Calculated properties

r²SCAN+U shifted to the HSE06 gap gives Ra2MnTaO6 in I4/mmm an ordinary refractive index at 589 nm of 2.28 and a nc(589 nm) of 2.10.